formula  case  functional  remark  transition level above valence band of Si0.75Ge0.25 (+1/0) [eV]  transition level above valence band of Si0.75Ge0.25 (0/-1) [eV]
a Ge vacancy near the interface of SiO2 on Si0.75Ge0.25(001) strained to Si  2.1 Å into the Si0.75Ge0.25 from interface 1, at a site bonded to 1 Ge + 3 Si  HISS  one site in one model; the defect moves or rebonds away from this site; includes a wider rearrangement of the stack; its rebonding leaves an atom further out short of a bond; the same calculation in HSE06 missed its lab check  0.01  0.59